Calculations on an O atom (bonded to 1 In, 1 Ga and 1 Zn; 3.81 Å from the defect) at interstitial H (charge +1; as a hydroxyl; nearest metals Ga at 2.4 Å, In at 2.7 Å, Ga at 2.8 Å, Zn at 2.9 Å and Ga at 2.9 Å) in reduced-density amorphous InGaZnO4 (ρ = 5.53 g cm⁻³) with LAK on r²SCAN geometries (remark: such values missed their lab check; a learned potential made the glass) yield a ¹⁷O quadrupole coupling constant (C_Q) of -4.35 MHz.
With HSE06 on r²SCAN geometries, we obtain for an O atom (bonded to 1 Ga and 2 Zn at 1.88 to 1.91 Å) in amorphous multicomponent oxide with In, Ga and Zn cations in a mole ratio of 2:1:1 (quenched, defect-free, sample ID 5) (remark: such values missed their lab check; a learned potential made the glass) a ¹⁷O quadrupole coupling constant (C_Q) of 4.95 MHz.
Calculations on an O atom (bonded to 1 In and 2 Zn; 2.78 Å from the defect) at an O vacancy holding one H (charge -1; as H on metal; the missing O was bonded to 2 In and 2 Zn; nearest metals Zn at 1.9 Å, In at 2.1 Å, In at 2.1 Å, Zn at 2.5 Å and In at 3.2 Å) in amorphous multicomponent oxide with In, Ga and Zn cations in a mole ratio of 5:1:6 with LAK on r²SCAN geometries (remark: such values missed their lab check; a learned potential made the glass; it may ionize in a larger cell; metals trap two of the electrons, and in HSE06 such forms are almost never as stable as charge +1) yield a ¹⁷O quadrupole coupling constant (C_Q) of 3.21 MHz.
Calculations on an O atom (bonded to 2 In, 1 Ga and 1 Zn; 2.79 Å from the defect) at an O vacancy (charge +2; the missing O was bonded to 2 In and 1 Zn; nearest metals Zn at 2.0 Å, In at 2.4 Å, In at 2.5 Å, In at 3.4 Å and In at 3.5 Å) in amorphous multicomponent oxide with In, Ga and Zn cations in a mole ratio of 5:1:3 with r²SCAN (remark: such values missed their lab check; a learned potential made the glass) yield a ¹⁷O quadrupole coupling constant (C_Q) of 3.76 MHz and a ηQ of 0.55.
Calculations on an O atom (bonded to 1 In, 1 Ga and 1 Zn; 2.84 Å from the defect) at interstitial H (charge -1; as H on metal; nearest metals Ga at 1.5 Å, In at 2.3 Å, Zn at 2.5 Å, Zn at 2.5 Å and Zn at 3.1 Å) in amorphous multicomponent oxide with In, Ga and Zn cations in a mole ratio of 1:1:4 with r²SCAN (remark: such values missed their lab check; a learned potential made the glass; usually not the lowest form at this charge; includes a lasting rearrangement of the glass) yield a ¹⁷O quadrupole coupling constant (C_Q) of 3.22 MHz and a ηQ of 0.78.
Calculations on an O atom (bonded to 1 In, 1 Ga and 1 Zn at 1.83 to 2.11 Å) in amorphous multicomponent oxide with In, Ga and Zn cations in a mole ratio of 1:1:2 (quenched, defect-free, sample ID 5) with LAK on r²SCAN geometries (remark: such values missed their lab check; a learned potential made the glass) yield a ¹⁷O quadrupole coupling constant (C_Q) of 3.99 MHz.
Calculations on an O atom (bonded to 1 Ga and 2 Zn; 3.30 Å from the defect) at interstitial H (charge +1; as a hydroxyl; nearest metals Ga at 2.4 Å, In at 2.7 Å, In at 2.7 Å, Ga at 3.0 Å and Zn at 3.3 Å) in amorphous In-Ga-Zn oxide (In:Ga:Zn = 1:3:2) with HSE06 on r²SCAN geometries (remark: such values missed their lab check; a learned potential made the glass) yield a ¹⁷O quadrupole coupling constant (C_Q) of 5.41 MHz.
Calculations on an O atom (bonded to 3 In and 1 Zn; 3.12 Å from the defect) at an O vacancy holding two H (charge 0; as two H on metals; the missing O was bonded to 2 In, 1 Ga and 1 Zn; nearest metals Ga at 2.2 Å, Zn at 2.2 Å, In at 2.2 Å, In at 2.3 Å and In at 3.6 Å) in amorphous multicomponent oxide with In, Ga and Zn cations in a mole ratio of 10:1:1 with LAK on r²SCAN geometries (remark: such values missed their lab check; a learned potential made the glass) yield a ¹⁷O quadrupole coupling constant (C_Q) of -1.18 MHz.